First-principles data

With LDA on r²SCAN+rVV10 geometries, we obtain for a short-circuited capacitor of (001)-oriented monoclinic Hf$_{0.5}$Zr$_{0.5}$O$_2$ (space group P21/c) with (110)-oriented platinum electrodes (8 cation planes thick, ordered alloy, clamped to the polar phase's lattice, twofold axis a along the polar phase's long axis, fcc Pt strained to fit the film, abrupt single-domain model) (remark: not checked against measurements; the electrode is strained by up to 5.7%; an electrode reconstructed) an OOP electric field magnitude in the film of 0.0 MV/cm.